Relaxed structures from a DFT study of Mg on Au's site at the 1/2⟨110⟩ 60° dislocation in Au (Fm-3m)

They can include metastable forms and reference structures, such as a clean host or a free molecule. Learned potentials proposed many of the starting structures, and made any amorphous part.

The defect in the dipole's cell (Au629Mg), relaxed in PBEsol with the first 426 atoms held:
630
Lattice="43.9403 0 -0.7218 1.2405 28.2963 0.7132 0 0 8.6613" pbc="T T T"
Au 20.598 1.246 -0.286
Au 27.482 3.318 -0.309
Au 32.586 3.256 -0.284
Au 22.343 3.484 -0.265
Au 42.462 10.467 -0.264
Au 44.093 12.923 -0.321
Au 37.706 3.279 -0.156
Au 29.203 5.614 -0.243
Au 34.266 5.583 -0.192
Au 24.117 5.735 -0.234
Au 30.933 7.942 -0.177
Au 25.957 8.037 -0.189
Au 40.888 8.031 -0.162
Au 41.219 1.049 -0.068
Au 39.33 5.637 -0.109
Au 35.922 7.942 -0.146
Au 42.842 3.41 -0.025
Au 19.93 20.302 0.224
Au 3.418 10.666 0.269
Au 1.867 8.208 0.388
Au 1.799 15.387 0.369
Au 20.11 27.293 0.397
Au 0.494 5.775 0.713
Au 44.384 24.811 0.692
Au 2.457 1.239 0.805
Au 4.097 3.591 0.917
Au 23.183 1.144 1.118
Au 7.662 1.351 1.085
Au 30.035 3.273 1.136
Au 18.012 1.334 1.193
Au 12.848 1.4 1.218
Au 35.143 3.259 1.212
Au 24.919 3.391 1.15
Au 19.751 3.582 1.217
Au 31.735 5.588 1.218
Au 26.666 5.664 1.198
Au 21.545 5.822 1.233
Au 5.761 5.899 1.224
Au 43.357 8.107 1.224
Au 40.011 10.398 1.245
Au 41.647 12.837 1.196
Au 43.294 15.285 1.17
Au 38.634 0.983 1.28
Au 9.334 3.659 1.262
Au 14.542 3.7 1.284
Au 36.798 5.597 1.295
Au 16.305 5.97 1.303
Au 33.429 7.931 1.283
Au 28.44 7.978 1.257
Au 38.409 7.977 1.301
Au 23.492 8.119 1.263
Au 18.646 8.322 1.307
Au 25.274 10.454 1.323
Au 43.805 1.14 1.448
Au 40.27 3.332 1.357
Au 41.872 5.698 1.374
Au 11.007 5.981 1.366
Au 9.122 8.33 1.445
Au 13.89 8.419 1.369
Au 20.42 10.669 1.357
Au 15.572 10.831 1.417
Au 22.11 13.006 1.426
Au 10.721 10.801 1.496
Au 12.356 13.234 1.533
Au 17.24 13.196 1.471
Au 18.917 15.545 1.533
Au 4.005 22.616 1.545
Au 2.067 27.171 1.468
Au 5.866 10.718 1.619
Au 7.485 13.149 1.627
Au 9.132 15.587 1.625
Au 14.023 15.634 1.564
Au 20.619 17.889 1.6
Au 10.79 18.008 1.618
Au 15.715 18.008 1.606
Au 7.477 20.34 1.625
Au 12.456 20.394 1.639
Au 9.081 22.722 1.625
Au 5.604 24.982 1.56
Au 7.237 27.334 1.633
Au 4.296 8.295 1.67
Au 4.246 15.476 1.737
Au 5.88 17.917 1.686
Au 2.531 20.204 1.712
Au 17.445 20.357 1.665
Au 14.144 22.739 1.703
Au 19.211 22.674 1.725
Au 10.732 25.063 1.705
Au 0.971 10.565 1.813
Au 2.598 13.026 1.765
Au 0.98 17.745 1.847
Au 20.953 24.951 1.775
Au 15.841 25.058 1.786
Au 22.688 27.201 1.808
Au 12.407 27.382 1.825
Au 17.54 27.356 1.858
Au 43.414 27.073 2.108
Au 1.488 3.501 2.22
Au 3.093 5.848 2.314
Au 5.052 1.319 2.366
Au 20.598 1.246 2.601
Au 10.262 1.38 2.627
Au 27.482 3.318 2.578
Au 32.586 3.256 2.603
Au 22.343 3.484 2.622
Au 6.723 3.623 2.591
Au 29.203 5.614 2.644
Au 42.462 10.467 2.623
Au 44.093 12.923 2.566
Au 44.024 20.101 2.555
Au 15.429 1.388 2.66
Au 37.706 3.279 2.731
Au 11.938 3.695 2.737
Au 17.148 3.66 2.698
Au 34.266 5.583 2.695
Au 24.117 5.735 2.653
Au 18.942 5.908 2.709
Au 30.933 7.942 2.711
Au 35.922 7.942 2.741
Au 25.957 8.037 2.698
Au 40.888 8.031 2.725
Au 21.054 8.219 2.725
Au 41.219 1.049 2.819
Au 39.33 5.637 2.779
Au 8.383 5.939 2.796
Au 13.651 5.997 2.784
Au 11.514 8.386 2.846
Au 16.263 8.397 2.781
Au 22.843 10.556 2.78
Au 17.998 10.77 2.828
Au 42.842 3.41 2.863
Au 13.146 10.839 2.897
Au 19.678 13.114 2.891
Au 14.798 13.238 2.943
Au 1.439 22.538 2.922
Au 3.031 24.902 2.941
Au 6.713 8.3 2.967
Au 8.297 10.752 2.992
Au 9.92 13.196 3.019
Au 11.576 15.624 3.033
Au 16.472 15.608 2.99
Au 18.173 17.963 3.049
Au 6.548 22.679 3.028
Au 4.653 27.264 2.984
Au 5.044 13.1 3.134
Au 6.69 15.538 3.118
Au 8.333 17.971 3.086
Au 13.252 18.023 3.052
Au 4.998 20.283 3.091
Au 19.93 20.302 3.111
Au 9.963 20.378 3.069
Au 14.952 20.387 3.098
Au 11.613 22.74 3.112
Au 8.168 25.039 3.072
Au 3.418 10.666 3.156
Au 3.428 17.845 3.199
Au 16.676 22.719 3.165
Au 18.393 25.019 3.232
Au 13.289 25.069 3.204
Au 9.827 27.364 3.191
Au 1.867 8.208 3.275
Au 1.799 15.387 3.256
Au 20.11 27.293 3.284
Au 14.975 27.384 3.3
Au 0.494 5.775 3.6
Au 44.384 24.811 3.579
Au 2.457 1.239 3.692
Au 4.097 3.591 3.804
Au 23.183 1.144 4.005
Au 7.662 1.351 3.972
Au 30.035 3.273 4.023
Au 24.919 3.391 4.037
Au 18.012 1.334 4.08
Au 12.848 1.4 4.105
Au 35.143 3.259 4.099
Au 19.751 3.582 4.104
Au 9.334 3.659 4.149
Au 31.735 5.588 4.105
Au 26.666 5.664 4.085
Au 21.545 5.822 4.12
Au 5.761 5.899 4.111
Au 28.44 7.978 4.144
Au 43.357 8.107 4.111
Au 40.011 10.398 4.132
Au 41.647 12.837 4.083
Au 43.294 15.285 4.057
Au 38.634 0.983 4.167
Au 40.27 3.332 4.244
Au 14.542 3.7 4.171
Au 36.798 5.597 4.182
Au 16.305 5.97 4.191
Au 33.429 7.931 4.17
Au 38.409 7.977 4.188
Au 23.492 8.119 4.15
Au 18.646 8.322 4.194
Au 25.274 10.454 4.21
Au 20.42 10.669 4.245
Au 43.805 1.14 4.335
Au 41.872 5.698 4.261
Au 11.007 5.981 4.253
Au 9.122 8.33 4.332
Au 13.89 8.419 4.257
Au 15.572 10.831 4.304
Au 22.11 13.006 4.313
Au 10.721 10.801 4.383
Au 12.356 13.234 4.42
Au 17.24 13.196 4.358
Au 18.917 15.545 4.42
Au 4.005 22.616 4.433
Au 5.604 24.982 4.447
Au 2.067 27.171 4.355
Au 5.866 10.718 4.506
Au 7.485 13.149 4.514
Au 9.132 15.587 4.512
Au 14.023 15.634 4.451
Au 20.619 17.889 4.487
Au 10.79 18.008 4.505
Au 15.715 18.008 4.493
Au 7.477 20.34 4.512
Au 12.456 20.394 4.526
Au 9.081 22.722 4.512
Au 7.237 27.334 4.52
Au 4.296 8.295 4.557
Au 4.246 15.476 4.624
Au 5.88 17.917 4.573
Au 2.531 20.204 4.599
Au 17.445 20.357 4.552
Au 14.144 22.739 4.59
Au 19.211 22.674 4.612
Au 10.732 25.063 4.592
Au 0.971 10.565 4.7
Au 2.598 13.026 4.652
Au 0.98 17.745 4.734
Au 20.953 24.951 4.662
Au 15.841 25.058 4.673
Au 22.688 27.201 4.695
Au 12.407 27.382 4.712
Au 17.54 27.356 4.746
Au 43.414 27.073 4.996
Au 1.488 3.501 5.107
Au 3.093 5.848 5.201
Au 5.052 1.319 5.253
Au 44.024 20.101 5.442
Au 20.598 1.246 5.488
Au 10.262 1.38 5.514
Au 15.429 1.388 5.547
Au 27.482 3.318 5.465
Au 32.586 3.256 5.49
Au 22.343 3.484 5.51
Au 6.723 3.623 5.478
Au 29.203 5.614 5.531
Au 24.117 5.735 5.54
Au 42.462 10.467 5.51
Au 44.093 12.923 5.453
Au 37.706 3.279 5.618
Au 11.938 3.695 5.624
Au 17.148 3.66 5.586
Au 34.266 5.583 5.582
Au 18.942 5.908 5.596
Au 30.933 7.942 5.598
Au 35.922 7.942 5.628
Au 25.957 8.037 5.586
Au 40.888 8.031 5.612
Au 21.054 8.219 5.612
Au 41.219 1.049 5.706
Au 39.33 5.637 5.666
Au 8.383 5.94 5.683
Au 13.651 5.997 5.671
Au 11.514 8.386 5.733
Au 16.263 8.397 5.668
Au 22.843 10.556 5.667
Au 17.998 10.77 5.715
Au 42.842 3.41 5.75
Au 13.145 10.839 5.784
Au 19.678 13.114 5.778
Au 14.798 13.238 5.83
Au 1.439 22.538 5.809
Au 3.031 24.902 5.828
Au 6.713 8.3 5.855
Au 8.297 10.752 5.879
Au 9.92 13.196 5.906
Au 11.576 15.624 5.92
Au 16.472 15.608 5.877
Au 13.252 18.023 5.939
Au 18.173 17.963 5.936
Au 6.548 22.679 5.916
Au 4.653 27.264 5.871
Au 3.418 10.666 6.043
Au 5.044 13.1 6.021
Au 6.69 15.538 6.005
Au 8.333 17.971 5.973
Au 4.998 20.283 5.978
Au 19.93 20.302 5.998
Au 9.963 20.378 5.956
Au 14.952 20.387 5.985
Au 11.613 22.74 5.999
Au 8.168 25.039 5.959
Au 1.799 15.387 6.143
Au 3.428 17.845 6.086
Au 16.676 22.719 6.052
Au 18.393 25.019 6.119
Au 13.289 25.069 6.091
Au 9.827 27.364 6.078
Au 1.867 8.208 6.162
Au 20.11 27.293 6.171
Au 14.975 27.384 6.187
Au 0.494 5.775 6.487
Au 44.384 24.811 6.466
Au 2.457 1.239 6.579
Au 4.097 3.591 6.692
Au 23.183 1.144 6.893
Au 7.662 1.351 6.859
Au 30.035 3.273 6.91
Au 24.919 3.391 6.925
Au 43.294 15.285 6.944
Au 18.012 1.334 6.968
Au 12.848 1.4 6.992
Au 35.143 3.259 6.987
Au 19.751 3.582 6.991
Au 9.334 3.659 7.037
Au 31.735 5.588 6.992
Au 26.666 5.664 6.973
Au 21.545 5.822 7.007
Au 5.761 5.899 6.998
Au 28.44 7.978 7.031
Au 23.492 8.119 7.038
Au 43.357 8.107 6.999
Au 40.011 10.398 7.019
Au 41.647 12.837 6.971
Au 38.634 0.983 7.053
Au 40.27 3.332 7.131
Au 14.542 3.7 7.058
Au 36.798 5.597 7.069
Au 41.872 5.698 7.149
Au 11.007 5.981 7.14
Au 16.305 5.97 7.078
Au 33.429 7.931 7.057
Au 38.409 7.977 7.075
Au 18.646 8.322 7.081
Au 13.89 8.419 7.144
Au 25.274 10.454 7.098
Au 20.42 10.669 7.131
Au 43.805 1.14 7.223
Au 9.122 8.33 7.219
Au 15.572 10.831 7.191
Au 22.11 13.006 7.2
Au 17.24 13.196 7.245
Au 2.067 27.171 7.242
Au 10.721 10.801 7.27
Au 12.356 13.234 7.307
Au 18.917 15.545 7.307
Au 14.023 15.634 7.338
Au 4.005 22.616 7.32
Au 5.604 24.982 7.334
Au 4.296 8.295 7.444
Au 5.866 10.718 7.393
Au 7.485 13.149 7.402
Au 9.132 15.587 7.399
Au 20.619 17.889 7.374
Au 10.79 18.008 7.392
Au 15.715 18.008 7.38
Au 7.477 20.34 7.399
Au 12.456 20.394 7.413
Au 17.445 20.357 7.439
Au 9.081 22.722 7.399
Au 7.237 27.334 7.407
Au 2.598 13.026 7.539
Au 4.246 15.476 7.511
Au 5.88 17.917 7.461
Au 2.531 20.204 7.486
Au 14.144 22.739 7.477
Au 19.211 22.674 7.499
Au 20.953 24.951 7.549
Au 10.732 25.063 7.479
Au 0.971 10.565 7.586
Au 0.98 17.745 7.621
Au 15.841 25.058 7.56
Au 22.688 27.201 7.582
Au 12.407 27.382 7.599
Au 17.54 27.356 7.633
Au 43.414 27.073 7.883
Au 1.488 3.502 7.994
Au 5.052 1.319 8.14
Au 3.093 5.848 8.088
Au 44.024 20.101 8.33
Au 10.262 1.38 8.401
Au 15.429 1.388 8.434
Au 6.723 3.623 8.365
Au 11.938 3.695 8.511
Au 17.148 3.66 8.472
Au 18.942 5.908 8.483
Au 21.054 8.219 8.499
Au 8.383 5.939 8.569
Au 13.651 5.997 8.558
Au 11.514 8.386 8.62
Au 16.263 8.397 8.555
Au 22.843 10.556 8.554
Au 17.998 10.77 8.602
Au 6.713 8.3 8.741
Au 13.146 10.839 8.671
Au 19.678 13.114 8.665
Au 14.798 13.238 8.717
Au 1.439 22.538 8.695
Au 3.031 24.902 8.715
Au 8.297 10.752 8.766
Au 9.92 13.196 8.793
Au 11.576 15.624 8.807
Au 16.472 15.608 8.764
Au 13.252 18.023 8.826
Au 18.173 17.963 8.823
Au 9.963 20.378 8.843
Au 6.548 22.679 8.802
Au 8.168 25.039 8.846
Au 4.653 27.264 8.757
Au 5.044 13.1 8.908
Au 6.69 15.538 8.892
Au 8.333 17.971 8.86
Au 4.998 20.283 8.865
Au 14.952 20.387 8.872
Au 11.613 22.74 8.886
Au 16.676 22.719 8.939
Au 3.428 17.845 8.973
Au 18.393 25.019 9.006
Au 13.289 25.069 8.977
Au 9.827 27.364 8.965
Au 14.975 27.384 9.074
Au 30.898 0.946 -0.375
Au 25.763 1.046 -0.358
Au 36.049 0.958 -0.272
Au 37.558 10.348 -0.158
Au 39.202 12.779 -0.186
Au 40.847 15.214 -0.2
Au 42.47 17.646 -0.219
Au 32.638 10.306 -0.128
Au 27.721 10.375 -0.125
Au 29.425 12.73 -0.066
Au 34.318 12.703 -0.106
Au 35.97 15.131 -0.089
Au 37.589 17.569 -0.058
Au 24.542 12.891 -0.037
Au 31.098 15.109 -0.019
Au 26.217 15.223 0.033
Au 32.742 17.518 0.028
Au 39.169 20.015 -0.029
Au 21.353 15.451 0.073
Au 27.887 17.563 0.1
Au 23.048 17.789 0.144
Au 29.617 19.932 0.135
Au 34.335 19.944 0.073
Au 32.264 22.317 0.138
Au 37.495 22.375 0.131
Au 24.826 20.128 0.203
Au 26.954 22.43 0.214
Au 33.952 24.639 0.199
Au 28.741 24.67 0.221
Au 21.762 22.611 0.272
Au 39.155 24.692 0.328
Au 23.534 24.862 0.303
Au 30.448 26.943 0.266
Au 35.622 26.946 0.3
Au 25.277 27.096 0.324
Au 40.821 26.999 0.545
Au 42.776 22.466 0.586
Au 33.468 0.942 1.098
Au 28.332 0.979 1.066
Au 30.177 10.326 1.317
Au 35.101 10.312 1.306
Au 36.76 12.734 1.303
Au 38.406 15.169 1.305
Au 40.022 17.597 1.317
Au 41.595 20.018 1.269
Au 31.871 12.7 1.36
Au 26.98 12.793 1.391
Au 33.538 15.089 1.397
Au 35.166 17.526 1.438
Au 28.657 15.14 1.454
Au 23.785 15.338 1.498
Au 30.317 17.505 1.513
Au 31.98 19.913 1.537
Au 36.759 19.987 1.494
Au 25.469 17.672 1.568
Au 27.219 20.017 1.627
Au 34.892 22.342 1.569
Au 29.583 22.36 1.618
Au 31.336 24.635 1.645
Au 22.388 20.228 1.66
Au 40.117 22.414 1.692
Au 24.335 22.526 1.694
Au 36.55 24.663 1.667
Au 26.129 24.758 1.706
Au 33.028 26.929 1.71
Au 27.864 27.001 1.731
Au 38.214 26.968 1.835
Au 41.776 24.725 1.989
Au 30.898 0.944 2.512
Au 25.763 1.047 2.53
Au 36.047 0.956 2.615
Au 37.557 10.347 2.729
Au 39.202 12.779 2.701
Au 40.847 15.214 2.687
Au 42.471 17.646 2.668
Au 32.638 10.305 2.758
Au 27.72 10.374 2.762
Au 29.424 12.727 2.822
Au 34.319 12.691 2.782
Au 35.972 15.124 2.798
Au 37.591 17.567 2.829
Au 24.542 12.892 2.85
Au 31.099 15.097 2.872
Au 26.219 15.225 2.92
Au 32.744 17.494 2.922
Au 39.182 20.014 2.856
Au 21.353 15.451 2.96
Au 27.891 17.568 2.986
Au 23.048 17.788 3.031
Au 29.611 19.94 3.032
Au 34.353 19.941 2.976
Au 32.235 22.332 3.025
Au 37.506 22.376 3.019
Au 24.81 20.127 3.09
Au 26.938 22.433 3.104
Au 33.94 24.631 3.081
Au 28.732 24.672 3.112
Au 21.761 22.61 3.16
Au 39.158 24.695 3.215
Au 23.533 24.862 3.191
Au 35.614 26.942 3.187
Au 30.44 26.95 3.155
Au 25.277 27.096 3.212
Au 40.822 26.999 3.432
Au 42.777 22.466 3.474
Au 33.467 0.942 3.985
Au 28.332 0.979 3.957
Au 30.177 10.325 4.205
Au 35.101 10.311 4.196
Au 31.871 12.697 4.249
Au 36.761 12.733 4.192
Au 38.406 15.169 4.193
Au 40.023 17.598 4.204
Au 41.596 20.019 4.161
Au 26.98 12.794 4.279
Au 28.657 15.142 4.342
Au 33.538 15.089 4.28
Au 35.165 17.526 4.323
Au 23.786 15.338 4.385
Au 30.318 17.507 4.399
Au 36.762 19.986 4.373
Au 34.895 22.343 4.445
Au 25.469 17.672 4.455
Au 31.975 19.918 4.47
Au 27.22 20.016 4.501
Au 29.586 22.361 4.508
Au 31.338 24.633 4.528
Au 22.388 20.229 4.553
Au 40.115 22.413 4.58
Au 24.338 22.526 4.583
Au 36.552 24.663 4.552
Au 26.131 24.758 4.597
Au 33.027 26.928 4.598
Au 27.865 27 4.62
Au 38.215 26.968 4.721
Au 41.775 24.725 4.876
Au 30.898 0.946 5.399
Au 25.764 1.046 5.416
Au 36.049 0.958 5.502
Au 32.638 10.305 5.647
Au 37.558 10.348 5.617
Au 27.721 10.374 5.648
Au 39.203 12.779 5.588
Au 40.847 15.214 5.575
Au 42.471 17.646 5.556
Au 29.424 12.73 5.709
Au 34.318 12.701 5.669
Au 24.542 12.891 5.737
Au 35.969 15.129 5.686
Au 37.589 17.569 5.716
Au 39.17 20.016 5.745
Au 31.097 15.104 5.761
Au 26.218 15.224 5.807
Au 21.354 15.451 5.847
Au 32.741 17.51 5.815
Au 27.89 17.566 5.874
Au 23.048 17.789 5.918
Au 29.618 19.936 5.93
Au 34.338 19.949 5.877
Au 32.272 22.316 5.914
Au 37.495 22.375 5.907
Au 24.826 20.128 5.976
Au 26.959 22.43 5.995
Au 21.764 22.612 6.047
Au 33.954 24.64 5.964
Au 28.743 24.668 6.005
Au 30.449 26.942 6.042
Au 39.155 24.692 6.102
Au 23.535 24.863 6.078
Au 35.621 26.946 6.074
Au 25.277 27.096 6.099
Au 40.821 26.998 6.32
Au 42.775 22.465 6.36
Au 28.334 0.977 6.842
Au 33.469 0.944 6.872
Au 41.591 20.018 7.046
Au 30.177 10.326 7.091
Au 35.1 10.315 7.082
Au 31.871 12.7 7.136
Au 36.761 12.735 7.078
Au 38.405 15.17 7.079
Au 40.022 17.598 7.091
Au 26.979 12.79 7.165
Au 28.655 15.139 7.229
Au 33.535 15.101 7.17
Au 35.166 17.533 7.21
Au 23.785 15.337 7.272
Au 30.322 17.533 7.289
Au 25.468 17.671 7.342
Mg 31.968 19.917 7.329
Au 36.753 19.991 7.265
Au 34.87 22.347 7.341
Au 27.228 20.013 7.395
Au 22.393 20.229 7.436
Au 29.644 22.355 7.394
Au 31.365 24.631 7.416
Au 36.548 24.66 7.44
Au 40.114 22.413 7.467
Au 24.342 22.526 7.468
Au 26.134 24.758 7.482
Au 33.034 26.933 7.485
Au 27.866 27.001 7.506
Au 38.215 26.967 7.609
Au 41.774 24.724 7.763
